DFT results

Crystal & Space group & Case & Method & Remark & Result & observed \\
\hline
PbF2 & Fm-3m & +3% biaxial strain in the (111) plane, other dimensions held & HSE06@PBE & - & calculated Eg (direct) 5.896 eV & unstrained PbF2 (cubic, Fm-3m): band gap = 5.0 eV \\
TiHfO4 & Pc, no. 7 & - & GLLB-SC & - & calculated energy gap 5.06 eV & TiHfO4 (orthorhombic, Pbcn): optical gap = 3.42 eV (film, annealed, indirect allowed transition, XPS Hf:Ti 0.38:0.62, optical absorption) \\
Sc4GaN5 & I4/m & - & MACE-MPA-0 (machine-learned potential) & - & atomic volume 11.1 A^3/atom & - \\
CdMgGe2P4 & I-4, no. 82 & -2.4% (001) biaxial strain & vdW-DF & - & reciprocal of the direction-averaged inverse hole effective mass 0.281 m0 & - \\
Ti3Nb5N8 & P2/m, no. 10 & uniaxially strained by -3% along [010] & DFT-PBEsol & - & energy difference ΔE with respect to the unstrained lattice 10.09 meV/atom; axial stress under uniaxial loading (tensile positive) -10.35 GPa & - \\
HgI & P63mc & - & rev-vdW-DF2 & - & formation energy per atom -0.20 eV atom⁻¹ & Hg2I2 (I4/mmm): formation enthalpy = -120.9 kJ/mol (298 K) \\
Zr2HfN3 & P-6m2, no. 187 & - & AM05 & - & near-Fermi-level density of states (DOS, window half-width ≈ 0.4 eV) 0.248 states/eV per atom & - \\
ZnSiO3 & R-3, no. 148 & keeping the ZnGeO3 lattice & HSE06@PBE & - & calculated Eg (direct) 4.307 eV & - \\
W2HfCN2 & P3m1, no. 156 & P = 2 GPa & DFT-r2SCAN & - & cell parameter a 3.159 Å; lattice constant c 17.91 Å; density ρ 12.57 g/cm^3; mean nearest-neighbour distance 1.990 Å; average of the 4 shortest interatomic distances from the Hf site 2.063 Å & - \\
PtMo3 & Pm-3m, no. 221 & - & DFT-PBEsol & doubtful & Fermi velocity averaged over the Fermi surface 6.051 10⁵ m/s & - \\
NiPdGeSi & Pm, no. 6 & - & PET-OMat-S (machine-learned potential) & - & atomic volume 14.4 A^3/atom & - \\
TiSiO4 & I4_1md, no. 109 & -1.5% (100) biaxial strain & rigid-ion Morse (force field) & - & energy difference ΔE with respect to the unstrained lattice 7.824 meV/atom; mean in-plane normal stress in the tension-positive convention -9.112 GPa & - \\